Simulation summary

ZnSnS2 (P63mc, no. 186); DFT-HSE06; theoretical band gap: 1.56 eV
FeCo2In (P4/mmm); DFT-PBEsol; theoretical band gap: 0.00 eV